crystal  space group  case  method  remark  result  measured
rhombohedral CGeSiZr  R3m  -  DFT (PBE)  -  ΔH$_{f}$ 0.0 eV/atom  -
ordered W$_{0.25}$Mo$_{0.75}$S$_{3}$  -  2D sheet  DFT (PBEsol)  -  N(E) within ~0.2 eV of E$_{F}$ 0.349 states/eV per atom  -
tetragonal C$_{2}$CdPt  P4/nmm  at a pressure of 10 GPa  DFT (PBE)  -  volume 13 Å^3/atom  -
hexagonal ClIn$_{2}$P  P$\bar{6}$m2  -  HSE06@PBE  -  theoretical direct band gap 1.062 eV  -
cubic ordered Sn$_{0.875}$Ge$_{0.125}$  P$\bar{4}$3m  +0.75% biaxial strain parallel to (110)  DFT-LDA  -  N(E) within ~0.2 eV of E$_{F}$ 0.047 states/eV per atom; strain energy per atom 1.187 meV/atom; mean in-plane stress σ$_{∥}$ (positive = tensile) 0.746 GPa  -
trigonal Ge$_{2}$S$_{5}$Sb$_{2}$  P$\bar{3}$m1  -  rev-vdW-DF2  -  ΔH$_{f}$ -0.4 eV/atom  -
hexagonal MnTe  P6$_{3}$/mmc  [0001], [1$\bar{1}$00] shear strain component = +1.5%  rSCAN  -  maximum site-projected spin moment 4.013 μB  unstrained MnTe (NiAs type, P63/mmc): ordered moment = 5 μB (for Mn)
orthorhombic Ag$_{3}$Cu$_{3}$Sn$_{2}$  Pmm2  +1% biaxial strain parallel to (001)  DFT (PBEsol)  -  cell length a 4.535 Å; lattice constant b 5.859 Å; unit cell dimension c 4.887 Å; mass density 9.613 g cm⁻³; average distance from each atom to its closest neighbor 2.732 Å; minimum distance from Ag to its nearest neighbors 2.718 Å  -
trigonal S$_{2}$Se$_{3}$TeZn$_{6}$  P3m1  -  Stillinger-Weber (force field)  without LO-TO splitting  highest optical phonon frequency at Γ 430 cm⁻¹  -
trigonal ordered Mg$_{0.5}$Zn$_{0.5}$O  P3m1  -  PET-OMAD-S (machine-learned potential)  -  total energy with respect to the C2/m structure 5.76 meV/atom  -
orthorhombic AlMn$_{2}$SbY$_{2}$  Amm2  -  r2SCAN meta-GGA  -  magnetic moment 1.2 Bohr magnetons per atom  -
Sc2AlN3  Immm  +6.75% shear strain between [001] and [100]  PET-OMAD-S (machine-learned potential)  -  lowest zone-centre optic mode frequency (negative when imaginary) 110.7 cm⁻¹  -
GaN  -  -  DFT-LDA  -  lowest zone-centre optic mode frequency (negative when imaginary) 136.2 cm⁻¹  -
Pb3Si4Ge7  Cm  -  DFT (PBEsol)  -  theoretical E$_{g}$ 0.0 eV  -
hexagonal MoPtTe$_{4}$  P$\bar{6}$m2  -  r2SCAN meta-GGA  -  N(E) within ~0.2 eV of E$_{F}$ 0.404 states/eV per atom  -
InAlAsSb  Pmm2  -  DFT (PBE)  -  volume 30 Å^3/atom  -
orthorhombic As$_{2}$Ga$_{3}$P  Imm2  ε_[001] = -1.5%, uniaxial  DFT (PBE)  -  volume 23 Å^3/atom  -
wurtzite GaP  -  -  PET-MAD-S 1.6+D3(BJ) (machine-learned potential)  -  Hill shear modulus 51.01 GPa; Hill Young's modulus E$_{H}$ 126.9 GPa; C11 157.1 GPa; C12 53.00 GPa; C13 34.37 GPa; C33 184.6 GPa  GaP (F-43m): Young's modulus = 140 GPa; GaP (zincblende, F-43m): shear modulus = 58 GPa (isotropic polycrystal average)
InGaS2  -  sheet, on the lattice of InGaSe2  PBE0@PBE  -  theoretical direct band gap 2.638 eV  -
orthorhombic PtRu$_{3}$  Imm2  +0.75% biaxial strain parallel to (001)  r2SCAN meta-GGA  -  cell length a 2.749 Å; lattice constant b 8.734 Å; unit cell dimension c 4.701 Å; mass density 14.66 g cm⁻³; average distance from each atom to its closest neighbor 2.669 Å; minimum distance from Ru to its nearest neighbors 2.667 Å  -
tetragonal O$_{2}$Ti  P4$_{2}$/nmc  -  DFT (PBE)  without LO-TO splitting  highest optical phonon frequency at Γ 633 cm⁻¹  O2Ti (rutile, P42/mnm): highest zone-centre phonon = 826 cm⁻¹ (single crystal, B2g mode)
tetragonal Ba$_{2}$O$_{6}$TiZr  P4/mmm  ε_[100] = +1.2%, uniaxial  PET-OMAD-S (machine-learned potential)  -  volume 14 Å^3/atom  -
MgHfSi2O7  C2  -  MACE-MPA-0 (machine-learned potential)  without LO-TO splitting  highest optical phonon frequency at Γ 1093 cm⁻¹  -
hexagonal B$_{2}$Re  -  ε_[1$\bar{1}$00] = +1%, uniaxial  DFT (PBEsol)  without LO-TO splitting  highest optical phonon frequency at Γ 798 cm⁻¹  -